Simulation summary

With r²SCAN-D4//ωB97X-D3(BJ), we obtain for the gas-phase ion-pair formation e⁻ + tBu-dad → (CH3)2CNCHCHNC(CH3)3⁺ (rearranged) + CH3⁻ + e⁻ (parent molecule: 1,4-di-tert-butyl-1,4-diazabutadiene) (remark: not checked against measurements) a thermochemical threshold energy at 0 K of 8.14 eV.
With B2GP-PLYP-D3(BJ)//ωB97X-D3(BJ), we obtain for dissociative electron capture by B(NH2)2 in the gas phase giving B(NH2) + NH2⁻ (remark: not checked against measurements) a thermochemical threshold energy at 0 K of 3.33 eV.
Calculations on the gas-phase ion-pair formation e⁻ + SiCpH3 → SiCpH2⁺ + H⁻ + e⁻ with ωB97M-V//ωB97X-D3(BJ) (remark: not checked against measurements) yield a thermochemical threshold energy at 0 K of 9.15 eV.
Calculations on the gas-phase ion-pair formation e⁻ + SiCl2(NMe3) → SiCl2⁻ + NMe3⁺ + e⁻ with ωB97M-V//ωB97X-D3(BJ) (remark: not checked against measurements) yield a thermochemical threshold energy at 0 K of 7.80 eV.
Calculations on the dissociative attachment process e + GaHF → H⁻ + GaF in the gas phase with r²SCAN-D4//ωB97X-D3(BJ) (remark: not checked against measurements) yield a thermochemical threshold energy at 0 K of 0.32 eV.
With B2GP-PLYP-D3(BJ)//ωB97X-D3(BJ), we obtain for the gas-phase dissociative electron attachment e⁻ + EtCpH → EtCp⁻ + H (parent molecule: 1-ethylcyclopentadiene) (remark: not checked against measurements) a thermochemical threshold energy at 0 K of 1.63 eV.
With CCSD(T)//ωB97X-D3(BJ), we obtain for the gas-phase dissociative electron attachment e⁻ + SiH2Et → SiH2⁻ + C2H5 (remark: not checked against measurements) a thermochemical threshold energy at 0 K of 1.50 eV.
Calculations on the gas-phase dissociative ionization e⁻ + WF5(SH) → WF5 + SH⁺ + 2 e⁻ with B2GP-PLYP-D3(BJ)//ωB97X-D3(BJ) (remark: not checked against measurements) yield a thermochemical threshold energy at 0 K of 12.74 eV.